Calculated properties

formula, symmetry, case, functional, remark, surface energy σ [J/m^2]
Ga2NP, P3m1, "(11-20) surface, 7.0 Å film", PET-OMAD-S (machine-learned potential), -, 0.46
monoclinic Ni3Sn4, C2/m, "(110) face, 3.9 Å thick film", PBE, -, 1.00
rhombohedral PdIr, R-3m, "(10-11) face, 4.7 Å thick film", PBE, doubtful: it includes the strain energy of another functional's geometry, 1.97
rhombohedral CdZn4Se5, R3m, "(11-20) face, 8.1 Å thick film", PBEsol, -, 0.36
GaAlPSb, P3m1, "(11-20) surface, 4.1 Å film", PET-OMat-S (machine-learned potential), -, 0.37
tetragonal Ti4NbN5, I4/m, "(100) face, 13.5 Å thick film", PBE, -, 1.68
hcp Ru, P63/mmc, "(10-10) surface, 9.3 Å film", PBEsol, -, 3.45
monoclinic Co2GeSi, P2_1, "(001) face, 4.5 Å thick film", PBE, doubtful: it includes the strain energy of another functional's geometry, 1.68